DFT results

Calculations on the (100) surface of AsGaIn2P2 (space group I-4m2, no. 119) (8.2 Å film) with HSE06 yield a surface formation energy of 0.63 J/m^2.
With MACE-MPA-0+D3(BJ) (machine-learned potential), we obtain for I4K2Pt (space group P4/mmm, no. 123) a G_H of 6.81 GPa, a Hill Young's modulus E_H of 16.84 GPa, a second-order elastic constant C11 of 26.43 GPa, a second-order elastic constant C12 of 3.57 GPa, a second-order elastic constant C13 of 5.81 GPa and a second-order elastic constant C33 of 14.93 GPa.
Calculations on neutral antisite Sb on the Ga sublattice (site 6 of 7) in AlAsGa7Sb7 (space group R3m, no. 160) (48-atom cell) with r2SCAN yield a computed energy separation between the highest filled and lowest empty states of 0.000 eV.
With r2SCAN, we obtain for the (110) surface of Co2Cu2Pt (space group Immm, no. 71) (6.3 Å film) a total magnetic moment per atom of 0.82 Bohr magnetons per atom.
With r2SCAN+SOC, we obtain for Ge substituting for Sb (site 5 of 5) in Ga7As2Sb5 (space group Cm) (1 in 15) (remark: doubtful: it includes the strain energy of another functional's geometry) a substitution energy E_sub of 0.57 eV.
Calculations on neutral antisite Zn on the Co sublattice (site 2 of 3) in Co3Y4Zn (space group Pmm2, no. 25) (32-atom cell, from the pure elements) with r2SCAN yield an E_form of -0.61 eV.
Calculations on the (010) surface of Cr2B (space group Fddd) (7.3 Å film) with PBEsol yield a vacuum work function of 4.06 eV. Measurements on Cr2B (Fddd) find a work function of 2.46 eV (extrapolated to 0 K from linear high-temperature dependence).
With PBEsol, we obtain for a neutral vacancy on the B sublattice (site 1 of 2) in B8ScV3 (space group P6/mmm, no. 191) (48-atom cell) an electronic density of states near the Fermi level (within about 0.4 eV) of 0.304 states/eV per atom.
With r2SCAN, we obtain for Mo3S6W (space group Pm, no. 6) an average distance between Mo and its 8 nearest neighbours of 2.570 Å and an average distance between W and its 8 nearest neighbours of 2.535 Å.
With r2SCAN, we obtain for the neutral Sc self-interstitial in CSc5Se4 (space group I4/m, no. 87) (30-atom cell) a largest displacement of a host atom of 1.052 Å.
With HSE06+D3(BJ), we obtain for As substituting for Se (site 4 of 4) in PdPt5Se12 (space group C2/m, no. 12) (1 in 24) (remark: doubtful: it includes the strain energy of another functional's geometry) a substitution energy E_sub of 0.39 eV.
Calculations on In3Sn (space group I4/mmm) with HSE06 (remark: doubtful) yield an electronic density of states near the Fermi level (within about 0.4 eV) of 0.351 states/eV per atom.